DFT results

According to r2SCAN+rVV10 shifted to the HSE06 gap, C6H6LiNO4 (P21/c, No. 14) has a 589 nm refractive index along an indicatrix axis inclined at 43° to a of 1.50, a refractive index n_b at 589 nm of 1.86 and a refractive index at 589 nm at 42° to the c axis of 2.10.

At the r2SCAN shifted to the HSE06 gap level, ZnTeF6 (R-3) shows a refractive index perpendicular to the c axis at 589 nm of 1.73 and a refractive index n in the crystallographic c direction at λ = 589 nm of 1.74.

According to r2SCAN+rVV10 shifted to the HSE06 gap, ordered InI0.2Cl0.8 (C2/m, No. 12) has a refractive index at 589 nm nearly normal to the ab plane of 2.98, a 589 nm refractive index along an indicatrix axis inclined at 4° to a of 3.12 and a refractive index n_b at 589 nm of 3.36.

At the r2SCAN+rVV10 shifted to the HSE06 gap level, C22H16Cl4CuS18 (P-1, No. 2) shows a refractive index at 589 nm nearly normal to the ab plane of 1.42, a refractive index at 589 nm for light polarized at 35° to b of 1.82 and a 589 nm refractive index along an indicatrix axis inclined at 14° to a of 2.68.

According to r2SCAN shifted to the HSE06 gap, Na2Sb(SO4)F3 (Cmce, No. 64) has a refractive index along the a axis at 589 nm of 1.67, a refractive index n_b at 589 nm of 1.58 and a refractive index n in the crystallographic c direction at λ = 589 nm of 1.65.

According to r2SCAN+rVV10 shifted to the HSE06 gap, Nb2Te6I (P21/c) has a 589 nm refractive index along an indicatrix axis inclined at 36° to a of 3.71, a refractive index n_b at 589 nm of 4.11 and a refractive index at 589 nm at 14° to the c axis of 4.26.

According to r2SCAN+rVV10 shifted to the HSE06 gap, C15H18N2 (P-1, No. 2) has a 589 nm refractive index along an indicatrix axis inclined at 39° to a of 1.65, a refractive index at 589 nm at 52° to the c axis of 1.82 and a refractive index at 589 nm for light polarized at 42° to b of 1.98.

According to r2SCAN+rVV10 shifted to the HSE06 gap, Sr2EuTe3 (P-3m1, No. 164) has a refractive index perpendicular to the c axis at 589 nm of 2.40 and a refractive index n in the crystallographic c direction at λ = 589 nm of 2.43.